LiFeHf2O6 [R3] by r²SCAN (remark: doubtful) -> mean electron mass 4.85 electron masses
YHI₂ [R3m, rhombohedral] by r²SCAN (remark: doubtful) -> mean electron mass 0.84 electron masses
SiCO₄ [P1, triclinic] by mTASK -> mean electron mass 0.67 electron masses
CuSe₂Cl [P2₁/c, monoclinic], nanosheet, 2 layers thick by HSE06+D3(BJ) -> mean electron mass 1.33 electron masses
RbZnInAs2 [C2/m] by HISS -> mean electron mass 0.15 electron masses
InGeTe3 [P-31m] by r2SCAN+D3(BJ) -> mean electron mass 0.39 electron masses
LaY₃Hf₄O₁₄ [R-3m, rhombohedral] by r²SCAN -> mean electron mass 0.67 electron masses
TaPtIn [F-43m] by GGA-PBEsol -> mean electron mass 0.20 electron masses
CsCaSbBr₆ [P312, trigonal] by GGA-PBEsol -> mean electron mass 1.10 electron masses
CuCd₂InS₄ [I-42m, tetragonal] by GGA-PBEsol (remark: doubtful: the gap is so narrow that the bands may be inverted) -> mean electron mass 0.05 electron masses
ordered ZrSnS₃.₅Se₀.₅ [Pm, monoclinic], nanosheet, 1 ML by vdW-DF2 -> mean electron mass 0.44 electron masses
MgHg₂S₃ [Cmc2₁, orthorhombic] by optPBE-vdW -> mean electron mass 0.11 electron masses